harmonic transition-state theory on RPBE//rev-vdW-DF2 gives SiH2Cl2(ads) → SiH2Cl(ads) + Cl(ads) on Si-terminated RhSi(011), MnP structure with axes b < a < c, at an F precoverage of 10.1 nm⁻² (periodic surface cell of 1.58 square nanometres) (remark: the layer has a lower arrangement that the search missed; the surface itself rearranges; counts from the reactant's rearranged layer; the top may be too high, as its layer is in a higher form than the reactant's; may include a further rebuilding of the surface; any barrier to entering the layer is left out; only an estimate, as no saddle converged) a log10(reaction probability per collision from the gas) at 300 °C, site blocking by the layer ignored of -17.6.